Q: What does DFT (r2SCAN) give for C-type aluminium metaphosphate?
A: The net magnetization is 0.00 μB/atom.

Task: estimate the r²SCAN+U result for Mn2Mg5O8 (Immm).
Answer: net magnetization 0.00 μB/atom